Within r²SCAN, a (111) slab of rock-salt ScP (terminated by half a layer of Sc over P) is found to have a Δz of surface Sc (positive away from the slab center) of -0.46 Å.

A (111) slab of UH12C8O6 (space group P-1) (terminated by O (out of CO) over H, C, O, H, HCO, C (out of CO) and H) was studied in r²SCAN+rVV10, where its Δz of surface O (positive away from the slab center) equals 0.08 Å.

A (0001) slab of berndtite (SnS2) (space group P-3m1) (terminated by S over Sn) was studied in r²SCAN+rVV10, where its Δz of surface S (positive away from the slab center) equals 0.00 Å.

A (10-11) slab of HfNb3O6 (space group R-3) (terminated by O over O and HfNb) was studied in r²SCAN, where its Δz of surface O (positive away from the slab center) equals -0.05 Å.

Within r²SCAN, the (001) surface of VIrSi (space group Pnma) (ending in V over Si) is found to have a Δz of surface V (positive away from the slab center) of -0.21 Å.

Within r²SCAN, a (110) slab of Cu2Si (space group Immm) (terminated by Cu2Si over Cu2Si) is found to have a Δz of surface Cu (positive away from the slab center) of -0.07 Å and a Δz of surface Si (positive away from the slab center) of -0.05 Å.

Within r²SCAN+rVV10, a (0001) slab of PtSe2 (space group R-3m) (terminated by Se over Pt, Se and Se) is found to have a Δz of surface Se (positive away from the slab center) of 0.03 Å.

Within r²SCAN, the (001) surface of CuBe2GaSe4 (space group I-42m) (ending in half a plane of Be over 2 Se) is found to have a Δz of surface Be (positive away from the slab center) of -1.22 Å.

A (10-10) slab of CeGa2 (space group P6/mmm) (terminated by Ga over Ce) was studied in r²SCAN, where its Δz of surface Ga (positive away from the slab center) equals 0.09 Å.

Within r²SCAN, a (100) slab of BiMgO(AsO4) (space group P-1) (terminated by BiO over O) is found to have a Δz of surface Bi (positive away from the slab center) of -0.12 Å and a Δz of surface O (positive away from the slab center) of 0.00 Å.

A (001) slab of CoMn4O8 (space group C2/m) (terminated by half a layer of Mn over 4 O) was studied in r²SCAN, where its Δz of surface Mn (positive away from the slab center) equals -0.17 Å.

Within r²SCAN, the (110) surface of Au2P3 (space group C2/m) (ending in half a plane of Au over Au and P) is found to have a Δz of surface Au (positive away from the slab center) of -1.10 Å.

The (110) surface of Ba9In4 (space group I4/m) (ending in half a plane of Ba over Ba and In) was studied in r²SCAN, where its Δz of surface Ba (positive away from the slab center) equals -0.15 Å.

The (102) surface of KSn2Cl5 (space group I4/mcm) (ending in Sn over Cl) was studied in r²SCAN+rVV10, where its Δz of surface Sn (positive away from the slab center) equals -0.39 Å.

A (101) slab of YFe2B2 (space group I4/mmm) (terminated by half a layer of Y over Fe) was studied in r²SCAN, where its Δz of surface Y (positive away from the slab center) equals -0.11 Å.

The (10-10) surface of LiClO4·3H2O (space group P63mc) (ending in 2 O over ClOH2) was studied in r²SCAN+rVV10, where its Δz of surface O (positive away from the slab center) equals -0.11 Å.